{"formula": "−0.9% strained Pd/Rh/Ir(111)", "xc": "RPBE with the computational hydrogen electrode", "overpotential of oxygen reduction [V]": 0.537}
{"formula": "Rh3Pd/Ru(0001) under −0.8% strain", "xc": "RPBE with the computational hydrogen electrode", "overpotential of oxygen reduction [V]": 1.24}
{"formula": "Rh/Ir/Pt(111) surface", "xc": "RPBE with the computational hydrogen electrode", "overpotential of oxygen reduction [V]": 1.35}
{"formula": "Pd/Ir(111) slab with an applied strain of −1.3%", "xc": "RPBE with the computational hydrogen electrode", "overpotential of oxygen reduction [V]": 0.631}
{"formula": "Pt3Rh/Pd(111) at −1% strain", "xc": "RPBE with the computational hydrogen electrode", "overpotential of oxygen reduction [V]": 0.879, "overpotential of hydrogen evolution [V]": 0.29}
{"formula": "Pd3Au/Ru(0001)", "xc": "RPBE with the computational hydrogen electrode", "overpotential of oxygen reduction [V]": 0.444, "overpotential of hydrogen evolution [V]": 0.04}
{"formula": "Pt/Pd(111) slab with an applied strain of +2%", "xc": "RPBE with the computational hydrogen electrode", "overpotential of oxygen reduction [V]": 0.607, "overpotential of hydrogen evolution [V]": 0.27}
{"formula": "+1.5% strained Au/Ag/Pd(111)", "xc": "RPBE with the computational hydrogen electrode", "overpotential of oxygen reduction [V]": 0.945}
{"formula": "Pt(111) surface under −0.4% strain", "xc": "RPBE with the computational hydrogen electrode", "overpotential of oxygen reduction [V]": 0.511, "overpotential of hydrogen evolution [V]": 0.16}
{"formula": "Rh(111) surface under +2% strain", "xc": "RPBE with the computational hydrogen electrode", "overpotential of oxygen reduction [V]": 1.17}
{"formula": "Pd3Rh/Ir/Pt(111) at +2% strain", "xc": "RPBE with the computational hydrogen electrode", "overpotential of oxygen reduction [V]": 1.26, "overpotential of hydrogen evolution [V]": 0.19}